DFT results

Task: estimate the DFT-PBEsol result for NbVF6 (space group I4/mmm).
Answer: a-axis length 5.647 Å, lattice constant c 7.928 Å, density ρ 3.387 g/cm^3, average nearest-neighbor distance ⟨d_NN⟩ 1.988 Å, shortest Nb nearest-neighbour distance 1.977 Å and longest Nb bond length in the first coordination shell 1.996 Å

Task: estimate the PET-MAD-S 1.6 (machine-learned potential) result for Ga3AgAs2Te2 (space group #115).
Answer: C44 27.90 GPa, Voigt-Reuss-Hill Poisson ratio ν_VRH 0.298, longitudinal sound velocity v_l (polycrystalline) 3.902 km/s, polycrystalline transverse sound velocity 2.094 km/s and Θ_D (elastic) 233.1 K

Task: estimate the HSE06@PBE result for GeSi5 (space group P-3m1).
Answer: calculated lowest direct bandgap 1.744 eV

Q: What does SevenNet-l3i5 (machine-learned potential) give for Ni6Ir (space group #166)?
A: The lowest zone-center optical phonon frequency (negative if imaginary) is 44.77 cm⁻¹.

Q: What does DFT-PBEsol give for Nb2Co2SiGe (space group P-4m2) (-1.2% uniaxial strain along [001])?
A: The calculated lowest direct bandgap is 1.164 eV.

Task: estimate the PBEsol+D3 result for BaRb2SiSe4 (space group #121) (remark: without LO-TO splitting).
Answer: highest phonon wavenumber at q = 0 (without LO–TO splitting) 407 cm⁻¹

Task: estimate the DFT-HSE06 result for Ir2Mo (space group #191) (with the lattice vectors of MoNi2).
Answer: electronic DOS in a window of about ±0.2 eV centered on the Fermi energy 0.459 states/eV per atom

Q: What does PET-MAD-S 1.6 (machine-learned potential) give for Au4NbZn3 (space group #123)?
A: The C44 is 60.80 GPa, the Voigt-Reuss-Hill Poisson ratio ν_VRH is 0.393, the longitudinal sound velocity v_l (polycrystalline) is 3.408 km/s, the polycrystalline transverse sound velocity is 1.428 km/s and the Θ_D (elastic) is 190.5 K.